DFT results

Q: What does PBE give for IrCoNiAl3 [P3m1]?
A: The atomic volume is 12.7 Å^3/atom.